DFT results

Q: What does DFT (PBE) give for the hexagonal La2Au2SnAs(11-20) surface (space group #187) (7.0 Å film)?
A: The DOS within ~0.2 eV of E_F is 0.439 states/eV per atom.

Task: estimate the optB88-vdW result for the (100) surface of orthorhombic PtSi (space group Pnma) (8.4 Å film).
Answer: work function 5.15 eV
In the lab, PtSi (Pnma) shows a work function of 4.97 eV.

Task: estimate the DFT (PBE) result for monoclinic Zn3SSeTe (space group #8).
Answer: unit cell dimension a 13.56 angstrom, lattice parameter b 4.095 angstrom, cell length c 5.763 angstrom, density 4.983 g/cc, average nearest-neighbor distance ⟨d_NN⟩ 2.435 angstrom and ∠(a, c) of the conventional cell 115.1 deg

Q: What does LDA+U give for orthorhombic In2TaVO8 (space group #38) (remark: doubtful)?
A: The harmonic average of the effective mass of holes over crystal directions is 2.268 m0.

Q: What does HSE06@PBE give for hexagonal PbMg2S3O12 (space group #176)?
A: The calculated width of the largest electronic gap close to E_F is 5.552 eV and the calculated HOMO-LUMO energy gap ΔE_HL is 5.552 eV.

Q: What does DFT (PBEsol) give for substitutional Bi on the Te site (BiTe) in cubic rhenium ditelluride (space group #205) (6.25% Bi)?
A: The unit cell dimension a is 6.493 angstrom, the mean distance between the dopant and its 4 nearest neighbours is 2.826 angstrom and the relative change in volume per atom is 0.692 %.

Task: estimate the DFT (PBE) result for a (11-20) thin film of dicalcium nitride (about 9 Å thick, with Ba for the outermost Ca).
Answer: DOS within ~0.2 eV of E_F 0.362 states/eV per atom

Q: What does DFT (PBE) give for a neutral Nb monovacancy (VNb) in tetragonal ordered Ba0.5Sr0.5NbO3 (space group #123) (30-atom cell)?
A: The DOS within ~0.4 eV of E_F is 0.148 states/eV per atom.

Q: What does PBE0@PBE give for the (1 1 0) surface of cubic diamond (carbon) (12.6 Å film, hydrogen-capped)?
A: The CBM depth below vacuum is 0.52 eV.

Q: What does DFT (PBEsol) give for ZnSnO2 (space group Cm)?
A: The volume per atom is 16.0 A^3/atom.

Q: What does HSE03 give for a two-dimensional crystal of Sc6Se3Te2S4?
A: The calculated bandgap is 1.84 eV.

Task: estimate the DFT (PBEsol) result for a two-dimensional crystal of ordered GaTe0.5S0.5 (remark: doubtful).
Answer: ionisation energy 4.78 eV

Task: estimate the DFT (r2SCAN) result for trigonal In2AlP2Sb (space group #156).
Answer: DOS within ~0.4 eV of E_F 0.046 states/eV per atom

Q: What does LAK give for monoclinic cesium strontium chloride (space group #8) (remark: doubtful)?
A: The heat of formation is -2.68 eV per atom.

Q: What does DFT (PBEsol) give for monoclinic Ga5AlN6 (space group #8)?
A: The average electron effective mass is 0.20 m0.

Q: What does PBE+D3(BJ) give for the monoclinic AuCuIn2O4(0 1 0) surface (space group #12) (8.3 Å film)?
A: The CBM depth below vacuum is 4.44 eV.

Task: estimate the r²SCAN+SOC result for the trigonal ordered Mg0.5Zn0.5S0.75Se0.25(11-20) surface (space group #156) (3.9 Å film) (remark: doubtful: it includes the strain energy of another functional's geometry).
Answer: surface energy γ 0.46 J/m²

Task: estimate the CHGNet 0.3.0 (machine-learned potential) result for the orthorhombic ordered Ga0.25Al0.75N(1 0 0) surface (space group #31) (6.3 Å film).
Answer: surface energy γ 1.50 J/m²

Q: What does DFT (PBE) give for AlGaO3 (space group P63/mmc)?
A: The volume per atom is 10.1 A^3/atom.

Task: estimate the PBEsol+U result for the orthorhombic titanium orthosilicate(1 0 0) surface (space group #65) (9.4 Å film).
Answer: ionisation energy 7.52 eV

Q: What does PBE+D3(BJ) give for a two-dimensional crystal of rhombohedral MoSeTe (space group #160) (1 layer)?
A: The cleavage energy E_cl is 0.60 J/m².

Q: What does DFT (PBEsol) give for the monoclinic Ni3Al4(0 0 1) surface (space group #12) (9.0 Å film)?
A: The DOS within ~0.2 eV of E_F is 0.551 states/eV per atom.

Q: What does PBE+D3(BJ) give for a two-dimensional crystal of rhombohedral PtTe (space group #166) (2 layers)?
A: The average nearest-neighbor distance ⟨d_NN⟩ is 2.608 angstrom, the thickness t measured between outermost atomic centres is 10.53 angstrom and the average interlayer distance d is 6.555 angstrom.

Task: estimate the rSCAN result for a neutral Na interstitial (Na(i)) in orthorhombic NaH2N (32-atom cell) (remark: doubtful).
Answer: total magnetization of the cell 0.139 μB and largest single-site spin moment (m_max) 0.003 μB